Simulation summary

With PBEsol, we obtain for CaTaO3 [Pm-3m] (uniaxial strain ε = +1.5% along [110]) a D(E) averaged from about 0.2 eV below to about 0.2 eV above E_F of 0.227 states/eV per atom, an E_strained − E_unstrained of 0.735 meV/atom and a longitudinal stress in uniaxial tension (+) or compression (−) of 1.318 GPa.
Calculations on LiTi3Se6 [P-3m1] with LDA yield a D(E) averaged from about 0.2 eV below to about 0.2 eV above E_F of 0.432 states/eV per atom.
With PBEsol, we obtain for FePd [Pm-3m] (remark: not the ground state) a D(E) averaged from about 0.2 eV below to about 0.2 eV above E_F of 1.457 states/eV per atom, an average v_F of 2.797 10⁵ m/s, a spin polarization near E_F of -84.25 %, a max. atomic spin moment m_s of 3.039 μB and a relative energy E_rel (reference: P63/mmc structure) of 67.67 meV/atom. Experiment gives FePd (CuAu (L1_0) type, ordered, P4/mmm) an ordered moment of 2.9 μB (for Fe, extrapolated to 0 K, neutron diffraction and magnetization).
Calculations on TaNbCo3Cu3 [P-6m2] (ε_biax = +1.2% in the (11-20) plane) with PBEsol yield a D(E) averaged from about 0.2 eV below to about 0.2 eV above E_F of 0.811 states/eV per atom, an E_strained − E_unstrained of 3.855 meV/atom and an average in-plane normal stress (+ tensile, − compressive) of 4.209 GPa.
With PBEsol, we obtain for TiMoCo6 [P-6m2] a D(E) averaged from about 0.2 eV below to about 0.2 eV above E_F of 0.926 states/eV per atom.
With PBE+D3(BJ), we obtain for TiPt2Se6 [P-3m1] (+2.4% uniaxial deformation along [1-100], cell otherwise fixed) a D(E) averaged from about 0.2 eV below to about 0.2 eV above E_F of 0.285 states/eV per atom, an E_strained − E_unstrained of 5.347 meV/atom and a longitudinal stress in uniaxial tension (+) or compression (−) of 3.481 GPa.
With r2SCAN+rVV10, we obtain for BaNdV2O5 [P4/mmm] (remark: doubtful) a D(E) averaged from about 0.2 eV below to about 0.2 eV above E_F of 0.615 states/eV per atom.
With PW91, we obtain for CsRb [P4/mmm] (under biaxial strain of +3% in the (100) plane, other dimensions fixed) a D(E) averaged from about 0.2 eV below to about 0.2 eV above E_F of 1.000 states/eV per atom, an average v_F of 4.632 10⁵ m/s, an E_strained − E_unstrained of 2.763 meV/atom and an average in-plane normal stress (+ tensile, − compressive) of 0.156 GPa.
With PBEsol, we obtain for InGaSeTe [P4mm] (remark: doubtful: the k-mesh, or the interpolation on it, may be too coarse) a D(E) averaged from about 0.2 eV below to about 0.2 eV above E_F of 0.435 states/eV per atom.
With PBE, we obtain for Zr3CN2 [P-3m1] (ε_biax = +0.75% in the (11-20) plane) a D(E) averaged from about 0.2 eV below to about 0.2 eV above E_F of 0.313 states/eV per atom.
With PBEsol, we obtain for tetragonal MoO2 (uniaxial strain ε = +3.6% along [001]) (remark: doubtful) a D(E) averaged from about 0.2 eV below to about 0.2 eV above E_F of 0.292 states/eV per atom and a spin polarization near E_F of 57.24 %.
Calculations on InBPSb [Pmm2] with LDA yield a D(E) averaged from about 0.2 eV below to about 0.2 eV above E_F of 0.431 states/eV per atom and an average v_F of 6.906 10⁵ m/s.
With PBEsol, we obtain for TlAsGe2N4 [I-4] (8 GPa) a D(E) averaged from about 0.2 eV below to about 0.2 eV above E_F of 0.488 states/eV per atom.
With PBE, we obtain for PtCu6Al [R-3m] a D(E) averaged from about 0.2 eV below to about 0.2 eV above E_F of 0.347 states/eV per atom.
Calculations on PdPtSe2 [C2/m] with LDA yield a D(E) averaged from about 0.2 eV below to about 0.2 eV above E_F of 0.561 states/eV per atom.
Calculations on ScVBr6 [P-31m] (uniaxial strain ε = +2% along [1-100]) with r2SCAN+rVV10 yield a D(E) averaged from about 0.2 eV below to about 0.2 eV above E_F of 0.672 states/eV per atom, a spin polarization near E_F of 100 % and a max. atomic spin moment m_s of 1.944 μB.
Calculations on TiVC2 [R-3m] (+3.38% shear strain between [1-100] and [0001]) with MS2 yield a D(E) averaged from about 0.2 eV below to about 0.2 eV above E_F of 0.408 states/eV per atom and an average v_F of 4.230 10⁵ m/s.
Calculations on MgHg2N2 [I4/mcm] with LDA yield a D(E) averaged from about 0.2 eV below to about 0.2 eV above E_F of 0.741 states/eV per atom.
With PBE, we obtain for TaMo2CrN4 [P-6m2] a D(E) averaged from about 0.2 eV below to about 0.2 eV above E_F of 0.466 states/eV per atom.
Calculations on NiCo2Si2 [P3m1] (on the lattice of NiCo2Ge2) with PBE yield a D(E) averaged from about 0.2 eV below to about 0.2 eV above E_F of 0.943 states/eV per atom.
With LDA, we obtain for Hf4PtZn [C2/m] a D(E) averaged from about 0.2 eV below to about 0.2 eV above E_F of 0.638 states/eV per atom.
With PBE, we obtain for Ba2FeNbO6 [P4/mmm] (ε_biax = +1.5% in the (001) plane) (remark: not the ground state) a D(E) averaged from about 0.2 eV below to about 0.2 eV above E_F of 0.221 states/eV per atom, a spin polarization near E_F of -45.90 %, a max. atomic spin moment m_s of 3.653 μB, an E_strained − E_unstrained of 4.997 meV/atom and an average in-plane normal stress (+ tensile, − compressive) of 3.870 GPa.
With SCAN, we obtain for In4ISe2S [Cm] (4 GPa) a D(E) averaged from about 0.2 eV below to about 0.2 eV above E_F of 0.372 states/eV per atom.
With PBEsol, we obtain for SrNb2C2 [P2/m] (under biaxial strain of +2% in the (010) plane, other dimensions fixed) a D(E) averaged from about 0.2 eV below to about 0.2 eV above E_F of 0.652 states/eV per atom, an E_strained − E_unstrained of 12.62 meV/atom and an average in-plane normal stress (+ tensile, − compressive) of 5.862 GPa.
Calculations on Hf2IrNi [P4/mmm] with PBEsol yield a D(E) averaged from about 0.2 eV below to about 0.2 eV above E_F of 0.813 states/eV per atom and an average v_F of 3.624 10⁵ m/s.
With PBEsol, we obtain for TaMo7 [P2/m] a D(E) averaged from about 0.2 eV below to about 0.2 eV above E_F of 0.563 states/eV per atom.
With PBE, we obtain for bcc Au a D(E) averaged from about 0.2 eV below to about 0.2 eV above E_F of 0.292 states/eV per atom and an average v_F of 13.76 10⁵ m/s.
Calculations on LiBaTiH6 [F-43m] with r2SCAN yield a D(E) averaged from about 0.2 eV below to about 0.2 eV above E_F of 0.697 states/eV per atom, a spin polarization near E_F of 100 % and a max. atomic spin moment m_s of 0.783 μB.
Calculations on heazlewoodite (Ni3S2) with revTPSS yield a D(E) averaged from about 0.2 eV below to about 0.2 eV above E_F of 0.420 states/eV per atom.
With PBEsol, we obtain for Li2GeMoSe6 [R-3] a D(E) averaged from about 0.2 eV below to about 0.2 eV above E_F of 0.518 states/eV per atom.
With r2SCAN+rVV10, we obtain for Sn4Se3Te [Pm] (with the lattice vectors of Ge4Se3Te) a D(E) averaged from about 0.2 eV below to about 0.2 eV above E_F of 0.071 states/eV per atom.
Calculations on Mg4MnO5 [I4/mmm] (+2% biaxial strain in the (001) plane, other dimensions held) with PBEsol yield a D(E) averaged from about 0.2 eV below to about 0.2 eV above E_F of 0.045 states/eV per atom, a spin polarization near E_F of 26.20 %, a max. atomic spin moment m_s of 4.315 μB, an E_strained − E_unstrained of 7.609 meV/atom and an average in-plane normal stress (+ tensile, − compressive) of 6.388 GPa.